tetragonal GaAgMg<sub>6</sub> (I4/mmm, #139)
functional: PBEsol
computed band-gap energy: 0.0 eV

w-BN
functional: revM11
computed band-gap energy: 11.9 eV
measured: BN (hexagonal, P63/mmc): band gap = 6.4 eV (approximate)

rhombohedral Sr<sub>2</sub>NBr (R-3m, #166)
functional: HSE06@PBE
computed band-gap energy: 3.1 eV

tetragonal RuTiHfN<sub>3</sub> (I4mm, #107), on the lattice of HfTiNbN3
functional: HSE06
computed band-gap energy: 0.0 eV

AlNbO4 (F-43m)
functional: LDA
computed band-gap energy: 5.0 eV

monoclinic TiZn<sub>2</sub>O<sub>4</sub> (C2/m, #12), on the lattice of Zn2HfO4
functional: r2SCAN
computed band-gap energy: 2.6 eV
measured: unstrained TiZn2O4 (cubic inverse spinel, Fd-3m): optical gap = 3.44 eV (direct Tauc plot, phase assigned within multiphase powder, diffuse reflectance Tauc plot)

rhombohedral Ca<sub>2</sub>BaSeO<sub>6</sub> (R-3, #148), -2% biaxial strain in the (0001) plane
functional: PBE0
computed band-gap energy: 5.6 eV

cubic ordered CdTe<sub>0.75</sub>S<sub>0.25</sub> (P-43m, #215)
functional: r2SCAN
computed band-gap energy: 1.0 eV

rhombohedral WNbTa<sub>2</sub>S<sub>6</sub> (R3, #146)
functional: PBEsol
computed band-gap energy: 0.0 eV

triclinic Ag<sub>3</sub>CuSi<sub>2</sub>Se<sub>6</sub> (P1, #1), at 1 GPa
functional: HSE06
computed band-gap energy: 1.6 eV

tetragonal Hg<sub>3</sub>BeS<sub>4</sub> (I-42m, #121), +0.5% biaxial strain in the (001) plane
functional: GW (G0W0 from r²SCAN)
computed band-gap energy: 1.3 eV

hexagonal WH (P6<sub>3</sub>/mmc, #194), -4.5% biaxial strain in the (0001) plane, other dimensions held
functional: LDA
computed band-gap energy: 0.0 eV

orthorhombic MoSiB<sub>4</sub> (Immm, #71), on the lattice of MoAlB4
functional: HSE06
computed band-gap energy: 0.0 eV

monoclinic RhNaRb<sub>2</sub>I<sub>4</sub>Br<sub>2</sub> (C2/m, #12)
functional: PBEsol
computed band-gap energy: 1.3 eV

rhombohedral MoSn<sub>2</sub>SiO<sub>6</sub> (R3, #146)
functional: LAK
computed band-gap energy: 0.0 eV

tetragonal VTaSi<sub>2</sub>SbP (P4mm, #99)
functional: HISS
computed band-gap energy: 0.0 eV